Simulation summary

the (10-11) NaSr5Mn6O18 surface [P63, #173] was studied in DFT (r2SCAN), where its surface energy σ equals 1.1 J m-2.

Within DFT (r2SCAN), the (110) surface of Mn2CoSn3 [Cmmm] is found to have a surface energy σ of 0.9 J m-2.

the (101) Ti6InGa surface [Cmmm, #65] was studied in DFT (r2SCAN), where its surface energy σ equals 1.8 J m-2.

the (001) CaPaSb2 surface [P4/mmm, #123] was studied in DFT (r2SCAN), where its surface energy σ equals 0.6 J m-2.